When the Sn(Al) defect in Al1 Mo1 Pd6 (P4/mmm) (1 in 4) is calculated with DFT-r2SCAN, the density of states within about 0.4 eV of the Fermi level is 0.544 states/eV per atom, the spin polarisation near the Fermi level is 38.04 % and the largest spin moment on one atom is 1.057 μB.
We ran N12 on the Al1 In4 P4 Sb1 (010) surface (Imm2) (8.4 Å film) and found that its calculated band gap is 0.77 eV.
When the Se(I) defect (site 2 of 2) in Ag1 Cs4 I3 (Cmmm) (1 in 12) is calculated with DFT-r2SCAN, the net spin moment of the cell is 1 μB and the largest spin moment on one atom is 0.407 μB.
When the P(Sn) defect in In2 Sn1 Te1 (I-42d) (1 in 8) is calculated with DFT-PBEsol, the lattice constant a is 6.622 Å, the lattice constant c is 12.94 Å, the mean distance from the doped site to its 4 nearest neighbours is 2.613 Å and the change in volume per atom is -1.639 %.
We ran DFT-HSE06 on the Ta(Zr) defect (8-fold site) in Mn1 Rh3 Zr4 (P4/mmm) (1 in 16) and found that its substitution energy is 1.26 eV.
We ran TM on the neutral N(i) defect in In3 Mg2 Rh1 (Pmma) (24-atom cell, from the pure elements) (remark: doubtful: it includes the strain energy of another functional's geometry) and found that its defect formation energy is 1.19 eV.
When a two-dimensional structure of Cl2 Mn1 O2 Sn2 is calculated with DFT-HSE06, the calculated widest gap near the Fermi level is 3.261 eV, the calculated gap between filled and empty levels is 3.261 eV and the largest spin moment on one atom is 4.556 μB.
We ran optB88-vdW on a sheet of AgSb2Te4 (R-3m) (1 layer) and found that its calculated band gap is 0.00 eV.
We ran DFT-HSE06 on Mg1 S2 Se2 Zn3 (Cmm2) and found that its volume is 22.2 Å³/atom.
We ran DFT-r2SCAN on Cl4 I2 K2 Te1 (I4/mmm) and found that its lattice constant a is 7.466 Å, its lattice constant c is 11.13 Å, its density is 3.220 g/cm³, its mean distance to the nearest neighbour is 2.897 Å and its mean distance from K to its 12 nearest neighbours is 3.803 Å.
When a neutral Sb vacancy in Ca4Au3Sb (I4/mmm) (32-atom cell) is calculated with mBEEF, the density of states within about 0.4 eV of the Fermi level is 0.479 states/eV per atom.
We ran DFT-HSE06 on a neutral Y-on-Ag antisite in BaYAgSSe2 (Cmcm) (36-atom cell, from the pure elements) (remark: doubtful: it includes the strain energy of another functional's geometry) and found that its defect formation energy is 0.04 eV.
When Pb1 Te2 Zn1 (R3m) is calculated with N12, the calculated band gap is 0.73 eV.
When Ba1 Ca1 (R-3m) is calculated with DFT (LDA), the density of states within about 0.4 eV of the Fermi level is 1.532 states/eV per atom.
When the Cr1 O4 Sn1 (100) surface (I-4m2) (7.6 Å film) is calculated with DFT-r2SCAN, the mean distance to the nearest neighbour is 1.885 Å, the distance between the film's outermost nuclei is 6.556 Å and the shortest distance between two atoms is 1.692 Å.
We ran r2SCAN+rVV10 on the Ag2 Au1 Mg3 (101) surface (P4/mmm) (9.3 Å film) and found that its work function is 3.72 eV.